Calculated properties

| compound | functional | remark | result |
|---|---|---|---|
| reaction of Al(CH3O)2Cl with CH3OH to form Al(CH3O)3 and HCl in the gas phase | collision-limit rate theory on ωB97M-V//ωB97X-D3(BJ) | this method missed its lab check on rates; no saddle was found, and the real rate may be far lower | log10 of an upper bound on the rate constant in cm³ molecule⁻¹ s⁻¹ (100 °C, high-pressure limit) -13.9; log10 of an upper bound on the rate constant in cm³ molecule⁻¹ s⁻¹ (200 °C, high-pressure limit) -13.2; log10 of an upper bound on the rate constant in cm³ molecule⁻¹ s⁻¹ (300 °C, high-pressure limit) -12.7; log10 of an upper bound on the rate constant in cm³ molecule⁻¹ s⁻¹ (400 °C, high-pressure limit) -12.4 |
| gas-phase oxidative addition Rh(EtCp) + Cl2 → Rh(EtCp)Cl2 | collision theory for hard spheres 5 Å across | not checked against measurements; no saddle was found, and the real rate may be far lower; needs a change of spin, so may be far slower; may be far slower at low pressure | log10 of an upper bound on the rate constant in cm³ molecule⁻¹ s⁻¹ (100 °C, singlet path, high-pressure limit) -9.5; log10 of an upper bound on the rate constant in cm³ molecule⁻¹ s⁻¹ (200 °C, singlet path, high-pressure limit) -9.5; log10 of an upper bound on the rate constant in cm³ molecule⁻¹ s⁻¹ (300 °C, singlet path, high-pressure limit) -9.4; log10 of an upper bound on the rate constant in cm³ molecule⁻¹ s⁻¹ (400 °C, singlet path, high-pressure limit) -9.4 |
| reaction of TaH(CH3)3Cl with H2 to form TaH2(CH3)3 and HCl in the gas phase | collision-limit rate theory on PBE0-D3(BJ)//ωB97X-D3(BJ) | the same calculation in ωB97M-V missed its lab check on rates; no saddle was found, and the real rate may be far lower | log10 of an upper bound on the rate constant in cm³ molecule⁻¹ s⁻¹ (100 °C, high-pressure limit) -30.5; log10 of an upper bound on the rate constant in cm³ molecule⁻¹ s⁻¹ (200 °C, high-pressure limit) -25.6; log10 of an upper bound on the rate constant in cm³ molecule⁻¹ s⁻¹ (300 °C, high-pressure limit) -22.4; log10 of an upper bound on the rate constant in cm³ molecule⁻¹ s⁻¹ (400 °C, high-pressure limit) -20.1 |
| the gas-phase protolysis Hf(NH2)2Cl2 + NH3 → Hf(NH2)3Cl + HCl | collision-limit rate theory on ωB97M-V//ωB97X-D3(BJ) | this method missed its lab check on rates; no saddle was found, and the real rate may be far lower | log10 of an upper bound on the rate constant in cm³ molecule⁻¹ s⁻¹ (100 °C, high-pressure limit) -22.6; log10 of an upper bound on the rate constant in cm³ molecule⁻¹ s⁻¹ (200 °C, high-pressure limit) -19.7; log10 of an upper bound on the rate constant in cm³ molecule⁻¹ s⁻¹ (300 °C, high-pressure limit) -17.8; log10 of an upper bound on the rate constant in cm³ molecule⁻¹ s⁻¹ (400 °C, high-pressure limit) -16.5 |
| the gas-phase ligand exchange Hf(CH3)Cl3 + Al(CH3)3 → Hf(CH3)2Cl2 + Al(CH3)2Cl | collision-limit rate theory on ωB97M-V//ωB97X-D3(BJ) | not checked against measurements; no saddle was found, and the real rate may be far lower | log10 of an upper bound on the rate constant in cm³ molecule⁻¹ s⁻¹ (100 °C, high-pressure limit) -12.0; log10 of an upper bound on the rate constant in cm³ molecule⁻¹ s⁻¹ (200 °C, high-pressure limit) -11.2; log10 of an upper bound on the rate constant in cm³ molecule⁻¹ s⁻¹ (300 °C, high-pressure limit) -10.7; log10 of an upper bound on the rate constant in cm³ molecule⁻¹ s⁻¹ (400 °C, high-pressure limit) -10.4 |